DFT (PBE) predicts that B1 magnesium selenide has a theoretical density of 4.10 g/cm3, a formation energy ΔEcp relative to the most competing phases of 20 meV/atom and an energy of cohesion of 3.30 eV/atom. Experimentally, it has a density of 4.21 g/cm³ (rock salt). Experimentally, MgSe (phase not stated) has a cohesive energy of 662 kJ/mol (heats of formation).